| Compound | Case | Theory | Remark | Result |
|---|---|---|---|---|
| MoO2Br2* → MoOBr2* + O* on Mo(110) with 10.7 × 10¹⁴ O atoms/cm² present beforehand | cell cross-section 1.12 nm^2 | RPBE//rev-vdW-DF2 | the layer has a lower arrangement that the search missed; the saddle has no imaginary mode on a rigid slab; the layer rearranges into a higher form than its reference, and a lower one may exist; an earlier saddle may be higher | ETS − E(gas-phase reactant) 0.10 eV; coverage-induced shift of the transition-state energy from its clean-surface value, both relative to the gas phase 3.08 eV |
| the reaction SiF3CH3* → CH3* + SiF3* on W(110) | - | RPBE//rev-vdW-DF2 | DFT didn't follow the whole path | ETS − E(gas-phase reactant) 1.22 eV |